First-principles data

OFR2 gives Rh3AuZn4 (Pmmm) a DOS within ~0.4 eV of E$_{F}$ of 0.361 states/eV per atom.
SOGGA11 gives Ba$_{6}$SeS$_{4}$ (#12) an atomic volume of 37 Å3/atom.